r2SCAN molecular dynamics run on BN, struck B lattice atom, hexagonal BN structure, bonded to 3 N, 192-atom cell at 0 K, at r2SCAN+rVV10's lattice, kicked along [1 -0.49 -0.51 -0.02], 31° from pointing at a bonded neighbour, on a line that passes 0.1 Å from the B atom 2.5 Å ahead (remark: not checked against measurements; from the kinematics of one head-on collision with a free atom) finished: kinematic threshold energy Eth of incident H ions for any lasting lattice damage = 207 eV, kinematic threshold energy Eth of incident He ions for any lasting lattice damage = 81.8 eV, kinematic threshold energy Eth of incident B ions for any lasting lattice damage = 64.5 eV, kinematic threshold energy Eth of incident F ions for any lasting lattice damage = 69.8 eV, kinematic threshold energy Eth of incident Ar ions for any lasting lattice damage = 96.2 eV, kinematic threshold energy Eth of incident As ions for any lasting lattice damage = 146 eV